First-principles data

monoclinic ordered LiGaTe0.5S1.5 in #5 by r²SCAN+rVV10 => shear modulus of elasticity 21 GPa, Young's modulus E 55 GPa
CdBe2Se3 in Fdd2, interstitial Na by the study of a defect (r²SCAN, against HSE06's band edges, with one trapped carrier's self-interaction removed) => defect formation energy (DFE) with E_F at the center of the band gap, under defect-favoring growth conditions 1.75 eV, interstitial formation energy at mid-gap (elemental reference) 0.52 eV
rhombohedral Al24HgCa15O52 in #160 by DFT (r2SCAN) => net magnetization 0.00 μB per atom
NdGaSb2 in I-42d by r²SCAN+rVV10 => elongation of the Wulff shape 1.12, equilibrium morphology flatness 1, largest {hkl} Wulff area fraction 40 %, average surface energy γ_avg of the Wulff particle 0.87 J m-2, E_form (5 nm NP) -0.599 eV per atom, Wulff shape sphericity Ψ 0.94
MnGa2F6 in C2/c by r²SCAN+U => density ρ 3.81 g/cm³, formation energy with respect to competing phases 30 meV per atom
(211)-oriented cubic barium titanium oxide surface in #221 by r²SCAN+rVV10 (remark: may be polar) => surface energy per unit area 2.44 J m-2
(111)-oriented monoclinic PbCs2Te3 surface in #12 by r²SCAN+rVV10 (remark: perhaps lowered by a distortion) => surface energy per unit area 0.26 J m-2
HgSbAs in P3m1, (01-13) surface by r²SCAN+rVV10 => surface energy per unit area 0.40 J m-2
orthorhombic Ni3CaBaGe2 in #51 by DFT (r2SCAN) => density ρ 5.91 g/cm³, formation energy with respect to competing phases 44 meV per atom, cohesive energy (E_coh) 4.13 eV per atom, D(E_F) 0.53 per eV per atom
triclinic Ga7Cu8BiO16 in #1 by DFT (r2SCAN) => net magnetization 0.00 μB per atom
(001)-oriented tetragonal moly disilicide surface by r²SCAN+rVV10 => work function 4.63 eV; vs expt.: MoSi2 (I4/mmm): work function 4.73 eV
Ag2HgGeTe4 in I-4 by r²SCAN+rVV10 => V/N 31.7 Å3/atom
PtAu2 in P-3m1 by r²SCAN+rVV10 => density ρ 19.87 g/cm³, formation energy with respect to competing phases 11 meV per atom, cohesive energy (E_coh) 4.57 eV per atom, D(E_F) 0.40 per eV per atom
cubic praseodymium stannate in #227 by hybrid DFT (HSE06) (remark: 4f levels left out) => computed minimum direct band gap 4.38 eV, computed band gap including spin-orbit coupling 4.37 eV
BiInTa2O8 in P2/c by DFT (r2SCAN) => shear modulus of elasticity 67 GPa, Young's modulus E 177 GPa
monoclinic WMg3O6 in #14 by DFT (r2SCAN) => electron polaron level below the CBM 1.67 eV, E_ST (electron) 0.64 eV, self-trapping energy E_ST of an electron polaron on a metal or metalloid atom 0.64 eV